DFT results

## rhombohedral GeMg2O9Ta2 (space group R3c, No. 161), (11-20) facet
r2SCAN results
E_vac − E_VBM: 7.52 eV

## rhombohedral Fe6Sb5Ta4Ti (space group R3m, No. 160)
r2SCAN results
largest site-resolved magnetic moment: 2.08 Bohr magnetons
saturation magnetization: 0.04 T
FM stabilisation energy against the most favourable competing order: -29 meV per magnetic atom

## tetragonal KO8Re2Tl (space group I-4, No. 82), (001) facet
r2SCAN results
E_surf: 0.19 J m⁻²

## rhombohedral Li2Sn2Te3 (space group R-3m, No. 166)
r²SCANh results
atomic volume: 28.6 A^3/atom

## AgCu5O3 (space group P-3m1)
r²SCANh results
atomic volume: 13.7 A^3/atom

## orthorhombic Ga4MgSe7 (space group Imm2, No. 44), (010) facet
r2SCAN results
E_surf: 0.46 J m⁻²

## orthorhombic B5MoSc2 (space group Cmcm, No. 63), (151) facet
r2SCAN results
vacuum work function: 4.02 eV

## MgZn3Ti4O12 (space group R3)
r2SCAN results
magnetic moment: 0.00 Bohr magnetons per atom